Simulation summary

The neutral vanadium self-interstitial in LuAgV$_4$O$_{12}$ (space group P-1, triclinic) (36 atoms per supercell) was studied in B3LYP, where its calculated gap between filled and empty levels equals 1.468 eV, its net spin moment of the cell equals 5 μB and its largest spin moment on one atom equals 0.852 μB. The neutral Ge vacancy (next to 1 Ge and 3 Si) in Ge$_3$Si (space group P-6m2, hexagonal) (32 atoms per supercell) was studied in vdW-DF-cx, where its calculated gap between filled and empty levels equals 0.000 eV. Within PW91+U, V substituting for Hf in HfSnO4 (space group I41/amd) (1 in 4) is found to have a calculated gap between filled and empty levels of 1.624 eV. The neutral Ga vacancy in YIn$_2$GaN$_4$ (space group Cm, monoclinic) (32 atoms per supercell) was studied in HSEsol, where its calculated gap between filled and empty levels equals 1.044 eV, its net spin moment of the cell equals 3 μB and its largest spin moment on one atom equals 0.627 μB. Within PBE+D3(BJ), a substitutional Cd impurity at the In site (site 2 of 6) in In$_6$As$_5$Sb (space group P3m1, trigonal) (doped with 16.7% cadmium) is found to have a calculated gap between filled and empty levels of 0.000 eV. Within PBEsol+D3(BJ), a substitutional Ge impurity at the Ga site (site 4 of 4) in InGaSe$_2$ (space group P3m1, trigonal) (doped with 8.33% germanium) is found to have a calculated gap between filled and empty levels of 0.000 eV. Ge substituting for Sb (site 2 of 2) in InAl2GaAs3Sb (space group P1) (25% Ge) was studied in DFT-LDA, where its calculated gap between filled and empty levels equals 0.000 eV. CdO (cadmium monoxide) (space group P4$_2$/mnm, tetragonal) was studied in DFT (PBEsol), where its calculated gap between filled and empty levels equals 0.000 eV. HfZr$_3$Si$_4$S$_4$ (space group I4mm, tetragonal) was studied in RPBE, where its calculated gap between filled and empty levels equals 0.000 eV. A substitutional C impurity at the N site (site 2 of 6) in Ga$_4$ScAlN$_6$ (space group Cm, monoclinic) (1/18 substitution) was studied in HSE06+D3(BJ)-ATM, where its calculated gap between filled and empty levels equals 2.083 eV, its net spin moment of the cell equals 1 μB and its largest spin moment on one atom equals 0.453 μB. Within HSE06@PBE, the neutral O vacancy (next to 1 Ga and 3 In) in InGaZnO$_4$ (indium gallium zinc oxide) (space group R3m, rhombohedral) (28 atoms per supercell) is found to have a calculated gap between filled and empty levels of 0.981 eV. Mo$_8$S$_4$AsTe$_{11}$ (space group P3m1, trigonal) was studied in DFT-LDA, where its calculated gap between filled and empty levels equals 0.000 eV. The neutral In self-interstitial in InP (indium monophosphide) (32 atoms per supercell) was studied in PBE+D4, where its calculated gap between filled and empty levels equals 0.000 eV. Within r2SCAN+rVV10, BiSb5Te6 (space group P3m1) is found to have a calculated gap between filled and empty levels of 0.021 eV. Within DFT-LDA, a substitutional P impurity at the S site in MoSTe (space group P-3m1, trigonal) (biaxially strained by -0.8% in the ordered crystal's own (0001) plane, 1 out of 8) is found to have a calculated gap between filled and empty levels of 0.000 eV. Within DFT (PBEsol), RuGe (space group Pm-3m, cubic) is found to have a calculated gap between filled and empty levels of 0.000 eV. A substitutional B impurity at the Si site (site 1 of 3) in GeSi$_5$ (space group I-4m2, tetragonal) (1/25 substitution) was studied in GFN1-xTB (tight binding), where its calculated gap between filled and empty levels equals 0.000 eV. Within DFT (PBEsol), a substitutional Fe impurity at the Ru site in marcasite-type ruthenium diantimonide (1/8 substitution) is found to have a calculated gap between filled and empty levels of 0.000 eV. Within r2SCAN meta-GGA, the neutral As vacancy (site 1 of 2) in Al$_4$As$_2$SbP (space group R3m, rhombohedral) (32 atoms per supercell) is found to have a calculated gap between filled and empty levels of 0.000 eV. Within DFT-LDA, CdHg2S3 (space group P3m1) is found to have a calculated gap between filled and empty levels of 0.000 eV. Within DFT (PBE), a neutral Ti-on-Pt antisite (next to 1 Ge, 3 Si and 4 Ti) in Ti2Pt2GeSi (space group R3m) (24-atom cell) is found to have a calculated gap between filled and empty levels of 0.000 eV. Within DFT (PBEsol), a substitutional Bi impurity at the Te site in Hg$_5$S$_4$Te (space group I-4m2, tetragonal) (1/5 substitution) (remark: doubtful: the moment doesn't fit the electron count, so bands are partly filled on this k-mesh) is found to have a calculated gap between filled and empty levels of 0.000 eV. As substituting for Te (site 6 of 6) in Mg3Cd5Se2Te6 (space group Cm) (1 in 18) was studied in DFT (PBE), where its calculated gap between filled and empty levels equals 0.000 eV. Within r2SCAN meta-GGA, La$_4$BiSb$_3$ (space group Pm-3m, cubic) is found to have a calculated gap between filled and empty levels of 0.000 eV.